DFT results

| compound | space group | system | method | remark | result |
|---|---|---|---|---|---|
| Sr7W4O19 | C2/m, monoclinic | substitutional niobium on the tungsten site | r²SCAN, against HSE06's band edges | - | donor CTL below the CB minimum 2.95 eV; acceptor charge transition level referenced to the VBM 1.25 eV; distance of the deepest charge transition level from the closer band edge 1.25 eV |
| α-Ge | - | rhodium on a lattice site | r²SCAN, against HSE06's band edges | - | donor CTL below the CB minimum 0.69 eV; acceptor charge transition level referenced to the VBM 0.31 eV; distance of the deepest charge transition level from the closer band edge 0.31 eV |
| GeS2 | I-42d, tetragonal | cobalt at an interstitial site | r²SCAN, against HSE06's band edges | - | donor CTL below the CB minimum 1.09 eV; acceptor charge transition level referenced to the VBM 2.61 eV; distance of the deepest charge transition level from the closer band edge 1.09 eV |
| Bi2(SeO3)3 | P21/c, monoclinic | substitutional indium on the selenium site | r²SCAN, against HSE06's band edges | - | donor CTL below the CB minimum 3.52 eV; acceptor charge transition level referenced to the VBM 1.25 eV; distance of the deepest charge transition level from the closer band edge 1.70 eV |
| InGeSe3 | P-31m, trigonal | phosphorus at an interstitial site | r²SCAN+rVV10, against HSE06's band edges | - | donor CTL below the CB minimum 0.21 eV; acceptor charge transition level referenced to the VBM 1.19 eV; distance of the deepest charge transition level from the closer band edge 0.46 eV |
| In3Ga5O12 | Ia-3d, cubic | oxygen interstitial | r²SCAN, against HSE06's band edges | - | donor CTL below the CB minimum 2.28 eV; acceptor charge transition level referenced to the VBM 3.08 eV; distance of the deepest charge transition level from the closer band edge 1.11 eV |
| AlTaO4 | C2/m | interstitial Ni | r²SCAN, against HSE06's band edges | - | donor CTL below the CB minimum 1.49 eV; distance of the deepest charge transition level from the closer band edge 2.67 eV |
| pyrochlore Sc2Si2O7 | - | nickel at an interstitial site | r²SCAN, against HSE06's band edges | - | donor CTL below the CB minimum 1.88 eV; distance of the deepest charge transition level from the closer band edge 2.64 eV |
| Hg2BeTe3 | Cmc21, orthorhombic | substitutional antimony on the tellurium site | r²SCAN+rVV10, against HSE06's band edges | - | donor CTL below the CB minimum 1.13 eV; acceptor charge transition level referenced to the VBM 0.09 eV; distance of the deepest charge transition level from the closer band edge 0.09 eV |
| Sc2Te3 | Fddd, orthorhombic | magnesium at an interstitial site | a hydrogen-like model (on r²SCAN+rVV10's band mass) | a hydrogen-like estimate | donor CTL below the CB minimum 0.01 eV; distance of the deepest charge transition level from the closer band edge 0.04 eV |
| Cu2Al2TeS3 | C2, monoclinic | selenium at an interstitial site | r²SCAN, against HSE06's band edges | - | donor CTL below the CB minimum 1.85 eV; distance of the deepest charge transition level from the closer band edge 0.53 eV |
| PtS | P42/m, tetragonal | fluorine at an interstitial site | a hydrogen-like model (on r²SCAN's band mass) | a hydrogen-like estimate | donor CTL below the CB minimum 0.04 eV; distance of the deepest charge transition level from the closer band edge 0.04 eV |
| GaGeO3 | P-31m | N on O's site | r²SCAN, against HSE06's band edges | - | donor CTL below the CB minimum 3.45 eV; distance of the deepest charge transition level from the closer band edge 1.91 eV; acceptor charge transition level referenced to the VBM 2.02 eV; classical capture barrier height in the configuration coordinate diagram 0.31 eV; acceptor-related emission peak energy 1.08 eV |
| InAl2P3 | Cc | interstitial Fe | r²SCAN, against HSE06's band edges | - | donor CTL below the CB minimum 0.71 eV; distance of the deepest charge transition level from the closer band edge 0.71 eV |
| SiSeS | P21/c, monoclinic | substitutional scandium on the silicon site | r²SCAN+rVV10, against HSE06's band edges | - | donor CTL below the CB minimum 2.69 eV; acceptor charge transition level referenced to the VBM 1.00 eV; distance of the deepest charge transition level from the closer band edge 1.00 eV |
| Sr2Ga2O5 | Pbca, orthorhombic | bromine at an interstitial site | r²SCAN, against HSE06's band edges | - | donor CTL below the CB minimum 2.56 eV; acceptor charge transition level referenced to the VBM 2.27 eV; distance of the deepest charge transition level from the closer band edge 2.27 eV |
| Ba4In2Te2Se5 | P4/mbm | Co on In's site | r²SCAN+rVV10, against HSE06's band edges | - | donor CTL below the CB minimum 2.42 eV; acceptor charge transition level referenced to the VBM 0.70 eV; distance of the deepest charge transition level from the closer band edge 0.70 eV |
| Sc3IrO6 | R-3, rhombohedral | lithium at an interstitial site | r²SCAN, against HSE06's band edges | - | donor CTL below the CB minimum 1.34 eV; acceptor charge transition level referenced to the VBM 2.63 eV; distance of the deepest charge transition level from the closer band edge 1.34 eV |
| B-type Dy2O3 | - | fluorine at an interstitial site | r²SCAN, against HSE06's band edges | 4f levels left out | donor CTL below the CB minimum 4.52 eV; acceptor charge transition level referenced to the VBM 1.04 eV; distance of the deepest charge transition level from the closer band edge 1.04 eV |
| rhombohedral perovskite BiAlO3 | - | lithium at an interstitial site | r²SCAN, against HSE06's band edges | - | donor CTL below the CB minimum 0.14 eV; acceptor charge transition level referenced to the VBM 4.00 eV; distance of the deepest charge transition level from the closer band edge 0.14 eV |
| GeSi7O16 | P3121, trigonal | beryllium at an interstitial site | r²SCAN, against HSE06's band edges | - | donor CTL below the CB minimum 3.83 eV; distance of the deepest charge transition level from the closer band edge 3.47 eV |
| Sc2Se2S | C2/m | interstitial Cu | a hydrogen-like model (on r²SCAN's band mass) | a hydrogen-like estimate | donor CTL below the CB minimum 0.01 eV; distance of the deepest charge transition level from the closer band edge 0.01 eV |
| BaTi5O11 | P21/c, monoclinic | substitutional strontium on the barium site | r²SCAN, against HSE06's band edges | - | donor CTL below the CB minimum 3.21 eV; distance of the deepest charge transition level from the closer band edge 1.07 eV |
| YBiO3 | R3c, rhombohedral | nickel at an interstitial site | r²SCAN, against HSE06's band edges | - | donor CTL below the CB minimum 1.88 eV; acceptor charge transition level referenced to the VBM 3.42 eV; distance of the deepest charge transition level from the closer band edge 2.03 eV |
| Ruddlesden-Popper Ba2ZrO4 | I4/mmm | Rh on Zr's site | r²SCAN, against HSE06's band edges | - | donor CTL below the CB minimum 3.12 eV; acceptor charge transition level referenced to the VBM 2.00 eV; distance of the deepest charge transition level from the closer band edge 2.00 eV |
| Ge3Si13 | P1, triclinic | substitutional cobalt on the germanium site | r²SCAN, against HSE06's band edges | - | donor CTL below the CB minimum 0.75 eV; acceptor charge transition level referenced to the VBM 0.67 eV; distance of the deepest charge transition level from the closer band edge 0.43 eV |
| BiSbTe3 | P2/m, monoclinic | beryllium at an interstitial site | a hydrogen-like model (on r²SCAN+rVV10's band mass) | a hydrogen-like estimate | donor CTL below the CB minimum 0.00 eV; distance of the deepest charge transition level from the closer band edge 0.00 eV |
| TiSi2O6 | C2/c, monoclinic | substitutional chromium on the silicon site | r²SCAN, against HSE06's band edges | - | donor CTL below the CB minimum 2.81 eV; acceptor charge transition level referenced to the VBM 4.27 eV; distance of the deepest charge transition level from the closer band edge 2.40 eV |
| α-Al2O3 | - | substitutional nickel on the aluminum site | r²SCAN, against HSE06's band edges | - | donor CTL below the CB minimum 5.98 eV; acceptor charge transition level referenced to the VBM 2.77 eV; distance of the deepest charge transition level from the closer band edge 2.77 eV; defect PL peak position 4.12 eV; classical capture barrier height in the configuration coordinate diagram 3.50 eV |
| CdZn4Te4Se | Imm2, orthorhombic | substitutional indium on the cadmium site | r²SCAN+rVV10, against HSE06's band edges | - | donor CTL below the CB minimum 0.38 eV; distance of the deepest charge transition level from the closer band edge 0.38 eV |
| Al2CTe | I-42d | interstitial Cu | a hydrogen-like model (on r²SCAN's band mass) | a hydrogen-like estimate | donor CTL below the CB minimum 0.03 eV; distance of the deepest charge transition level from the closer band edge 0.03 eV |
| PdSi64 | P-43m | interstitial H | r²SCAN, against HSE06's band edges | - | donor CTL below the CB minimum 0.26 eV; distance of the deepest charge transition level from the closer band edge 0.26 eV; acceptor charge transition level referenced to the VBM 0.95 eV; formation energy of H_i⁺ at the VBM 1.01 eV |